Simulation summary

Compound, Symmetry, Method, Remark, Enthalpy of mixing ΔH_mix from the F4̄3m end members GaSb and GaAs [meV atom⁻¹]
ordered GaSb₀.₂₅As₀.₇₅, "P4̄3m, No. 215", DFT-r2SCAN, doubtful: it includes the strain energy of another functional's geometry, 29.66